Calculated properties

Task: estimate the transition-state theory on r2SCAN+rVV10 result for the reaction MeSH → CH3S* + H* (by C-H scission, with the H going to the surface's N; MeSH = methanethiol) on pristine (100) surface of TiN (1.16 nm² surface unit cell, gas-phase pressure of 10 Pa) (remark: this method missed its lab check on sticking probabilities; the product can fall back, so it assumes a further step that takes 1 s; with estimated vibrations).
Answer: log10 of the net rate per site in s⁻¹, ignoring competing reactions (150 °C) -15.0, log10 of the net rate per site in s⁻¹, ignoring competing reactions (250 °C) -14.6, log10 of the net rate per site in s⁻¹, ignoring competing reactions (350 °C) -14.2 and log10 of the net rate per site in s⁻¹, ignoring competing reactions (450 °C) -13.9

Task: estimate the r2SCAN+rVV10 result for the reaction GaBr2* + F* + SiBr4(g) → GaBr3* + SiFBr3(g) at a top Ga atom (originally bonded to 3 F and 2 O) on (010) surface of fluorinated β-Ga₂O₃, 11.6 F atoms/nm² (1.37 nm² supercell) (remark: not checked against measurements; a state may be metastable; the surface is metastable, as it has a lower form).
Answer: reaction energy of the ligand's uptake -0.16 eV

Q: What does rev-vdW-DF2//r2SCAN+rVV10 give for atomic H adsorbed on GaN(10-10), with one OH on each top Ga and one H on each top N (coverage 1.01 per nm²) (remark: not checked against measurements; a self-trapped state could be lower; the gap nearly closes, so it's sensitive to the cell and method)?
A: The adsorption energy (negative if bound) is -1.09 eV and the adsorption energy (against half a free H2 molecule) is 1.34 eV.

Q: What does ωB97X-D3(BJ) give for gaseous AlCl2(hfac)⁻ (doublet, anion of: dichloro(hexafluoroacetylacetonato)aluminium)?
A: The Al-Cl distance (center to ligand) is 2.137 Å, the Al-O distance (center to ligand) is 1.771 Å, the Cl-Al-Cl angle is 110 degrees, the Cl-Al-O angle is 111 degrees and the O-Al-O angle is 102 degrees.

Q: What does PBEsol give for a foreign W atom on the (100) crystal face of Cu (space group Fm3̄m) (unreconstructed vicinal (9 1̄ 1) surface, steps along [011], terrace width 11.4 Å, one W per 7.6 Å of step length, W adatom at a terrace site)?
A: The magnetic moment of W is 1.8 μB.

Task: estimate the RPBE ΔSCF on r2SCAN+rVV10 geometries result for an O atom (in OH; bonded to H, and to Si of the surface; accepting an H bond from O) of reacted H2O2 (split into 2 × OH (on Si)) on pristine (010) facet of Pnma NiSi (smallest lattice constant b) (0.89 nm⁻² coverage) (remark: not checked against measurements; the thin slab distorts; the surface is metastable, as it has a lower form; other products may be lower).
Answer: core-level O 1s binding-energy shift (relative to O bonded to H and O in gaseous H2O2, after adding the adsorbate-free surface's work function) -4.32 eV

Q: What does DD-PBE0 on r2SCAN geometries give for Cu interstitial in a-WO₃ (mean over the most stable site of each cell) (remark: not checked against measurements; a learned potential made the glass)?
A: The transition level above valence band (+2/+1) is 3.77 eV.

Task: estimate the optB88-vdW//rev-vdW-DF2 result for Al(CH₃)₃ adsorbed on the Mo(111) surface (remark: the same calculation in rev-vdW-DF2 missed its lab check; some starts fell apart, so it may be short-lived).
Answer: adsorption energy (negative if bound) -2.94 eV and formation energy (against Al(s), CH4(g) and H2(g)) -1.11 eV

Q: What does RPBE give for CH₃ adsorbed on bare TiSi₂(001), Strukturbericht type C54 (undissociated, 0.64 molecules/nm²) (remark: the thin slab distorts; the surface is metastable, as it has a lower form)?
A: The shortest bond from adsorbate C to surface Si is 1.96 Å.

Q: What does rev-vdW-DF2 give for the reaction Sc(CH3NC(CH3)NCH2)(Me-amd)* → Sc(Me-amd)* + CH3NC(CH3)NCH2* on Al/Sc-terminated Al3Sc(111) (Me-amd: N,N'-dimethylacetamidinate)?
A: The Sc-N distance in the transition state (breaking bond) is 3.19 Å, the magnitude of the transition state's imaginary frequency (rigid slab) is 33 cm-1, the net Bader charge on the adsorbate in the transition state is -0.90 e and the zero-point correction to the forward barrier is -0.01 eV.

Q: What does PBE0-D3(BJ)/SMD//B3LYP-D4 give for the aqueous cleavage of the B-O bond of [B(OH)2F-OSiH3]⁻ (a cluster model of borosilicate glass) by water (helped by H3PO4) (3 further explicit waters, etchant at 1 mol/L, dissociative path) (remark: this method missed its lab check; the change with temperature is unreliable)?
A: The log10 of the Eyring rate per bond in s⁻¹ (80 °C, 1 mol/L of etchant) is 7.8 and the log10 of the Eyring rate per bond in s⁻¹ (160 °C, 1 mol/L of etchant) is 7.2.

Q: What does r²SCAN give for a Ga atom (bonded to 5 O at 1.89 to 2.10 Å) in InGaZnO₄ quenched into the amorphous state at 3 K ps⁻¹ (pristine structure from quench run 1) (remark: such values missed their lab check; a learned potential made the glass)?
A: The quadrupole coupling C_Q of ⁷¹Ga is -11.3 MHz and the field-gradient asymmetry η is 0.25.